First-principles data

| Formula | Symmetry | System | Method | Remark | Result |
|---|---|---|---|---|---|
| rock salt GaN with Sr on 4.17% of the cation sites and Hf on 4.17% of the cation sites | - | stress-free, one quasi-random Ga44Sr2Hf2N48 cell | DFT-PBEsol | not checked against measurements | lattice constant a 4.290 Å |
| zinc-blende SiGe | - | complex formed by a tin dopant on a germanium site and fluorine at an interstitial site, an ordered alloy, charge -1, C3v symmetry, atom: the defect's F, with 1 Si as neighbours | DFT-r2SCAN | may depend on the cell's size and k-points | on-site force constant (stiffest axis, with all other atoms held) 8.13 eV/Å²; on-site force constant (middle axis, with all other atoms held) 4.43 eV/Å²; on-site force constant (softest axis, with all other atoms held) 4.40 eV/Å² |
| Au_i in amorphous SiO2 | - | Fermi level in the centre of the gap | r²SCAN+rVV10 on r²SCAN geometries | not checked against measurements; a learned potential made the glass | most stable charge state 1 e |
| β-Si3N4(0001) with 6.0 NH2/nm² and 6.0 NH/nm² | - | band of the C-C stretch of CH bonded to two C and Ru (mixed with the bend of CH bonded to two C and Ru; 2 modes per cell) at the reacting site after the step N-H* + Ru(EtCp)(dmpd) → N-Ru(EtCp)* + Hdmpd (dmpd = 2,4-dimethylpentadienyl), simulation cell of 1.5 nm² | r²SCAN+rVV10 | such values missed their lab check in r2SCAN+rVV10; the product may have lower forms | harmonic wavenumber (intensity-weighted mean) 1380 cm-1; harmonic wavenumber with D in place of H 1333 cm-1 |
| rhombohedral AlLaO3 | - | vacant aluminum site, spin magnetic moments of 1 and 0 μB in charge states 0 and -1, respectively | DD-r²SCAN | the same atoms are lower as another defect; one charge is never the lowest (negative U); such values missed their lab check | relaxation energy (charge 0, from the geometry of charge -1) 1.39 eV; Huang Rhys factor (charge 0, from the geometry of charge -1) 51; effective phonon energy (charge 0, along the 0/-1 configuration coordinate) 23 meV; relaxation energy (charge -1, from the geometry of charge 0) 1.66 eV; Huang Rhys factor (charge -1, from the geometry of charge 0) 50; effective phonon energy (charge -1, along the 0/-1 configuration coordinate) 29 meV |
| cleavage of AlHI2* into AlHI* + I* on a D0₂₃ ZrAl3(110) slab terminated by Al | - | - | rev-vdW-DF2 | - | Al-I distance in the transition state (breaking bond) 3.06 Å; magnitude of the transition state's imaginary frequency (rigid slab) 26 cm-1; net Bader charge on the adsorbate in the transition state -1.22 e; zero-point correction to the forward barrier 0.00 eV |
| the aqueous cleavage of the Si-O bond of SiH2(GeH3)-OH (a cluster model of SiGe) by water | - | 3 further explicit waters, in pure water, associative path | PBE0-D3(BJ)/SMD//B3LYP-D4 | this method missed its lab check; in ωB97M-V/SMD it lies below a neighboring minimum, so is no barrier from that side | Gibbs energy of the first transition state relative to the separated reactants (Si-O forms and 2 H transfers, 25 °C) 83.7 kJ/mol; Gibbs energy of the second transition state relative to the separated reactants (Si-O breaks and 2 H transfers, 25 °C) 83.5 kJ/mol |
| HfSiO4 | I4_1/amd, No. 141 | copper dopant on a hafnium site, charge -2, spin 1/2, about C2v symmetry, nucleus: Cu with 4 O at 2.06 to 2.11 Å, part of the defect and with the most spin | r²SCAN on HSE06 geometries | transition-metal guests' couplings missed their lab check; the orbital term is left out, and may be large | axial ⁶³Cu hyperfine coupling b (A∥ = a + 2b) -278 MHz |
| NH3-facilitated water attack on cluster-modeled SiCN (Si(CH3)(OH)2-NHSiH3) with Si-N bond rupture in an aqueous medium | - | extra explicit waters: 3, etchant: 1 M, mechanism: associative | PBE0-D3(BJ)/SMD//B3LYP-D4 | this method missed its lab check | Gibbs energy of the reactant complex relative to the separated reactants (25 °C) 19.9 kJ/mol; Gibbs energy of the first transition state relative to the separated reactants (Si-O forms and H transfer, 25 °C) 64.4 kJ/mol; Gibbs energy of the first intermediate relative to the separated reactants (adduct, 25 °C) 64.4 kJ/mol; Gibbs energy of the second transition state relative to the separated reactants (H transfer, 25 °C) 74.8 kJ/mol; Gibbs energy of the second intermediate relative to the separated reactants (adduct, 25 °C) 44.7 kJ/mol; Gibbs energy of the product complex relative to the separated reactants (25 °C) -19.3 kJ/mol |
| bare NiSi(010), in the setting Pnma, whose b is the shortest axis | - | surface Ni atom (bonded to 5 Si, and to Ta of the adsorbate; level with the adsorbate-free surface's top heavy atom) beside reacted Ta(NMe2)5 (split into C8H24N4Ta (on Ni and Si) and C2H6N (on Ni and Si)), coverage 0.44 per nm² | RPBE ΔSCF on r²SCAN+rVV10 geometries | its lab check passed, but had no case like this; the thin slab distorts; the surface is metastable, as it has a lower form; other products may be lower | core-level Ni 2p3/2 binding-energy shift (relative to the substrate's own line) -0.38 eV |
| adsorbate-free Al (111) facet | - | C atom (in CH3; bonded to 3 H, and to Al of the surface; one of 2 alike) of the adsorbed product of the step AlMe2* → AlMe* + Me* (earlier: AlMe3 monomer dissociates at its bond to Me), θ = 0.91 nm⁻² | r²SCAN ΔSCF on r²SCAN+rVV10 geometries | its lab check passed, but had no case like this; the product may have lower forms | core-level C 1s binding energy (from the Fermi level, calibrated to one measured line) 283.09 eV |
| silicon vacancy on the silicon-terminated (101) face of MoSi2 (C11b) | - | without reconstruction, thermodynamically most stable termination | PBEsol + transition-state theory with r²SCAN vibrations | the same calculation in r2SCAN missed its lab check on pure metals' adatoms; this ideal face wouldn't be stable in equilibrium; may not be converged with the cell's size | log10 of the surface mass-transport diffusivity δD in cm³/s at 100 °C (across [010], stoichiometric crystal) -51.1; log10 of the surface mass-transport diffusivity δD in cm³/s at 300 °C (across [010], stoichiometric crystal) -36.2; log10 of the surface mass-transport diffusivity δD in cm³/s at 400 °C (across [010], stoichiometric crystal) -32.1 |
| gas-phase protolysis Rh(EtCp)(chd) + HCOOH → Rh(HCOO)(chd) + EtCpH | - | EtCpH: 1-ethylcyclopentadiene, chd: 1,3-cyclohexadiene | transition-state theory with Eckart tunneling on PW6B95-D3(BJ)//ωB97X-D3(BJ) | the same calculation in ωB97M-V missed its lab check on rates | log10 of the rate constant in cm³ molecule⁻¹ s⁻¹ (100 °C, high-pressure limit) -31.5; log10 of the rate constant in cm³ molecule⁻¹ s⁻¹ (200 °C, high-pressure limit) -28.1; log10 of the rate constant in cm³ molecule⁻¹ s⁻¹ (300 °C, high-pressure limit) -25.8; log10 of the rate constant in cm³ molecule⁻¹ s⁻¹ (400 °C, high-pressure limit) -24.1 |
| Hf_i in amorphous HfO2 | - | Fermi level in the centre of the gap | PBEsol on r²SCAN geometries | not checked against measurements; a learned potential made the glass | most stable charge state 4 e |
| a-In-Ga-O (cation ratio In:Ga = 2:1) | - | O atom (neighbours Ga at 1.89 Å (which has 6 O), In at 2.23 Å (6 O), In at 2.26 Å (6 O), In at 2.28 Å (4 O); 3.51 Å from the defect) at an O vacancy (charge 0; the missing O was bonded to 2 In and 2 Ga; nearest metals In at 1.7 Å, Ga at 1.7 Å, In at 2.1 Å, Ga at 2.9 Å and Ga at 3.6 Å) | HSE06 on r²SCAN geometries | such values missed their lab check; a learned potential made the glass; includes a lasting rearrangement of the glass; the sign means little, as η is near 1 | quadrupole coupling C_Q of ¹⁷O 1.93 MHz; field-gradient asymmetry η 0.99 |
| amorphous indium gallium zinc oxide with an atomic ratio of In:Ga:Zn = 10:1:1 | - | O atom (bonded to 3 In and 1 Zn at 2.17 to 2.25 Å), no defects, quench #5 | r²SCAN with semicore states | such values missed their lab check; a learned potential made the glass | quadrupole coupling C_Q of ¹⁷O 3.78 MHz |